Rb₂ScPuS₄ [P2/m] | r2SCAN+rVV10 | number of electrons in occupied 3p states per S atom 4.9 | centre of gravity of the occupied S 3p states with respect to the top of the valence band -2.96 eV
Y₂BC₂ [I4/mmm] | r²SCAN | number of electrons in occupied 4d states per Y atom 1.8 | number of electrons in occupied 2p states per B atom 2.4 | number of electrons in occupied 2p states per C atom 3.4 | E_F-referenced center of mass of the occupied C 2p partial DOS -3.39 eV
CaZr₂F₁₀ [C2/c] | r²SCAN | number of electrons in occupied 4d states per Zr atom 1.5 | centre of gravity of the occupied Zr 4d states with respect to the top of the valence band -2.81 eV | number of electrons in occupied 2p states per F atom 5.6 | centre of gravity of the occupied F 2p states with respect to the top of the valence band -1.61 eV
CeVO₄Cl [C2/m] | r²SCAN | number of electrons in occupied 2p states per O atom 4.7 | centre of gravity of the occupied O 2p states with respect to the top of the valence band -2.41 eV | number of electrons in occupied 3p states per Cl atom 5.3 | centre of gravity of the occupied Cl 3p states with respect to the top of the valence band -1.00 eV
Mg₅Rh₂Zn₅ [C2/m] | r²SCAN | number of electrons in occupied 4d states per Rh atom 8.9 | E_F-referenced center of mass of the occupied Rh 4d partial DOS -2.30 eV | number of electrons in occupied 3d states per Zn atom 10 | E_F-referenced center of mass of the occupied Zn 3d partial DOS -7.39 eV
Mg₄NiIn [C2/c] | r²SCAN | number of electrons in occupied 3d states per Ni atom 9.1 | E_F-referenced center of mass of the occupied Ni 3d partial DOS -1.64 eV | number of electrons in occupied 5s states per In atom 1.7 | E_F-referenced center of mass of the occupied In 5s partial DOS -5.71 eV | number of electrons in occupied 5p states per In atom 3.6 | E_F-referenced center of mass of the occupied In 5p partial DOS -2.38 eV
NiPtZnAl [P4mm] | r²SCAN | number of electrons in occupied 3p states per Al atom 2.5 | E_F-referenced center of mass of the occupied Al 3p partial DOS -4.90 eV
SrPt2Al9 [I41/amd] | r²SCAN | number of electrons in occupied 5d states per Pt atom 9.0 | E_F-referenced center of mass of the occupied Pt 5d partial DOS -4.88 eV | number of electrons in occupied 3p states per Al atom 2.3 | E_F-referenced center of mass of the occupied Al 3p partial DOS -4.31 eV
Sr2NiBr6 [P21/c] | r2SCAN+U+rVV10 | number of electrons in occupied 3d states per Ni atom 8.3 | centre of gravity of the occupied Ni 3d states with respect to the top of the valence band -3.27 eV | number of electrons in occupied 4p states per Br atom 5.7 | centre of gravity of the occupied Br 4p states with respect to the top of the valence band -1.58 eV
Rb₂Cd₃Cl₈ [C2/m] | r2SCAN+rVV10 | number of electrons in occupied 4p states per Rb atom 6.0 | centre of gravity of the occupied Rb 4p states with respect to the top of the valence band -8.43 eV | number of electrons in occupied 4d states per Cd atom 10 | centre of gravity of the occupied Cd 4d states with respect to the top of the valence band -6.30 eV | number of electrons in occupied 3p states per Cl atom 5.7 | centre of gravity of the occupied Cl 3p states with respect to the top of the valence band -1.15 eV
Sc₅Zr₅Sn₆ [Amm2] | r²SCAN | number of electrons in occupied 3d states per Sc atom 1.9 | E_F-referenced center of mass of the occupied Sc 3d partial DOS -1.68 eV | number of electrons in occupied 4d states per Zr atom 3.1 | E_F-referenced center of mass of the occupied Zr 4d partial DOS -1.60 eV | number of electrons in occupied 5s states per Sn atom 1.4 | E_F-referenced center of mass of the occupied Sn 5s partial DOS -7.93 eV
LaBiO₃ [P2₁/m] | r²SCAN | number of electrons in occupied 5d states per La atom 1.2 | centre of gravity of the occupied La 5d states with respect to the top of the valence band -2.75 eV | number of electrons in occupied 4f states per La atom 0.2 | centre of gravity of the occupied La 4f states with respect to the top of the valence band -1.80 eV | number of electrons in occupied 6s states per Bi atom 1.6 | centre of gravity of the occupied Bi 6s states with respect to the top of the valence band -8.26 eV
Y₆Bi₅Te [C2/m] | r2SCAN+rVV10 | number of electrons in occupied 4d states per Y atom 2.0 | number of electrons in occupied 6s states per Bi atom 1.6 | E_F-referenced center of mass of the occupied Bi 6s partial DOS -11.28 eV | number of electrons in occupied 6p states per Bi atom 3.9 | E_F-referenced center of mass of the occupied Bi 6p partial DOS -2.74 eV | number of electrons in occupied 5s states per Te atom 1.7
MgGeF₆·6H₂O [P2₁/c] | r2SCAN+rVV10 | number of electrons in occupied 4s states per Ge atom 0.5 | centre of gravity of the occupied Ge 4s states with respect to the top of the valence band -7.77 eV | number of electrons in occupied 4p states per Ge atom 0.7 | centre of gravity of the occupied Ge 4p states with respect to the top of the valence band -4.76 eV | number of electrons in occupied 2p states per O atom 5.1 | centre of gravity of the occupied O 2p states with respect to the top of the valence band -2.75 eV
TiCrGeC [P-3m1] | r²SCAN | number of electrons in occupied 4p states per Ge atom 2.9 | E_F-referenced center of mass of the occupied Ge 4p partial DOS -3.40 eV | number of electrons in occupied 2p states per C atom 3.4 | E_F-referenced center of mass of the occupied C 2p partial DOS -4.09 eV
4H-aluminum nitride | r²SCAN | number of electrons in occupied 3p states per Al atom 0.8 | centre of gravity of the occupied Al 3p states with respect to the top of the valence band -2.85 eV | number of electrons in occupied 2p states per N atom 4.6 | centre of gravity of the occupied N 2p states with respect to the top of the valence band -2.19 eV
Y4Pt3Ga16 [P4/mmm] | r²SCAN | number of electrons in occupied 4p states per Ga atom 2.1 | E_F-referenced center of mass of the occupied Ga 4p partial DOS -3.94 eV
C₈H₁₈Cl₄N₂O₄Pt [P2₁/c] | r2SCAN+rVV10 | number of electrons in occupied 2p states per N atom 3.4 | centre of gravity of the occupied N 2p states with respect to the top of the valence band -8.32 eV | number of electrons in occupied 1s states per H atom 0.6 | centre of gravity of the occupied H 1s states with respect to the top of the valence band -6.41 eV | number of electrons in occupied 5d states per Pt atom 8.6 | centre of gravity of the occupied Pt 5d states with respect to the top of the valence band -1.57 eV
Ba₁₂SrAu₇ [R3̄] | r²SCAN | number of electrons in occupied 5p states per Ba atom 6.0 | E_F-referenced center of mass of the occupied Ba 5p partial DOS -14.62 eV | number of electrons in occupied 5d states per Au atom 9.8 | E_F-referenced center of mass of the occupied Au 5d partial DOS -4.86 eV
delta-manganese orthogermanate | r2SCAN+U | number of electrons in occupied 3d states per Mn atom 5.2 | centre of gravity of the occupied Mn 3d states with respect to the top of the valence band -3.06 eV | number of electrons in occupied 4s states per Ge atom 0.6 | centre of gravity of the occupied Ge 4s states with respect to the top of the valence band -9.05 eV | number of electrons in occupied 4p states per Ge atom 0.9 | centre of gravity of the occupied Ge 4p states with respect to the top of the valence band -6.19 eV
Sc₃PtAl₃Sn₂ [P6̄2m] | r²SCAN | number of electrons in occupied 5s states per Sn atom 1.3 | E_F-referenced center of mass of the occupied Sn 5s partial DOS -8.50 eV | number of electrons in occupied 5p states per Sn atom 3.2 | E_F-referenced center of mass of the occupied Sn 5p partial DOS -3.34 eV
Ba₂Ru₂Si₂C [C2/m] | r²SCAN | number of electrons in occupied 5p states per Ba atom 6.0 | E_F-referenced center of mass of the occupied Ba 5p partial DOS -13.51 eV | number of electrons in occupied 4d states per Ru atom 7.4 | E_F-referenced center of mass of the occupied Ru 4d partial DOS -2.91 eV | number of electrons in occupied 3p states per Si atom 3.1 | E_F-referenced center of mass of the occupied Si 3p partial DOS -2.56 eV
Te₃Se [Im3̄m] | r2SCAN+rVV10 | number of electrons in occupied 5s states per Te atom 1.9 | E_F-referenced center of mass of the occupied Te 5s partial DOS -11.64 eV | number of electrons in occupied 5p states per Te atom 3.9 | E_F-referenced center of mass of the occupied Te 5p partial DOS -3.51 eV | number of electrons in occupied 4p states per Se atom 4.3 | E_F-referenced center of mass of the occupied Se 4p partial DOS -3.47 eV
Ag2Au3In2 [C2/m] | r²SCAN | number of electrons in occupied 5p states per In atom 2.4 | E_F-referenced center of mass of the occupied In 5p partial DOS -3.89 eV
Y₈PdTe₄Se₃ [R3̄m] | r2SCAN+rVV10 | number of electrons in occupied 4d states per Y atom 2.2 | E_F-referenced center of mass of the occupied Y 4d partial DOS -3.13 eV | number of electrons in occupied 4d states per Pd atom 9.1 | E_F-referenced center of mass of the occupied Pd 4d partial DOS -3.76 eV | number of electrons in occupied 5s states per Te atom 1.6 | E_F-referenced center of mass of the occupied Te 5s partial DOS -12.64 eV
SrCaLa [P4/nmm] | r²SCAN | number of electrons in occupied 5d states per La atom 2.4 | E_F-referenced center of mass of the occupied La 5d partial DOS -0.82 eV | number of electrons in occupied 4f states per La atom 0.1 | E_F-referenced center of mass of the occupied La 4f partial DOS -0.61 eV
Tl₃Mg₂PaTe₆ [C2/m] | r2SCAN+rVV10 | number of electrons in occupied 5s states per Te atom 1.7 | centre of gravity of the occupied Te 5s states with respect to the top of the valence band -10.67 eV | number of electrons in occupied 5p states per Te atom 4.6 | centre of gravity of the occupied Te 5p states with respect to the top of the valence band -2.15 eV
ZnIn₅Ga₄ [C2/m] | r²SCAN | number of electrons in occupied 4s states per Ga atom 1.3 | E_F-referenced center of mass of the occupied Ga 4s partial DOS -5.55 eV | number of electrons in occupied 4p states per Ga atom 2.0 | E_F-referenced center of mass of the occupied Ga 4p partial DOS -3.95 eV
La₃Fe₃Ga [Cmcm] | r²SCAN | number of electrons in occupied 4s states per Ga atom 1.3 | E_F-referenced center of mass of the occupied Ga 4s partial DOS -6.56 eV | number of electrons in occupied 4p states per Ga atom 2.5 | E_F-referenced center of mass of the occupied Ga 4p partial DOS -2.06 eV
Nb(S₂)(P₂S₆) [Cmce] | r2SCAN+rVV10 | number of electrons in occupied 4d states per Nb atom 4.0 | centre of gravity of the occupied Nb 4d states with respect to the top of the valence band -2.98 eV | number of electrons in occupied 3p states per P atom 2.8 | number of electrons in occupied 3p states per S atom 4.3 | centre of gravity of the occupied S 3p states with respect to the top of the valence band -3.39 eV
Pb(VO)₂(PO₄)₂ [P2₁/c] | r2SCAN+U | number of electrons in occupied 3p states per P atom 1.0 | centre of gravity of the occupied P 3p states with respect to the top of the valence band -6.55 eV | number of electrons in occupied 2p states per O atom 4.9 | centre of gravity of the occupied O 2p states with respect to the top of the valence band -4.13 eV
Sc₂Ni₉In [R3̄m] | r²SCAN | number of electrons in occupied 5p states per In atom 2.5 | E_F-referenced center of mass of the occupied In 5p partial DOS -4.03 eV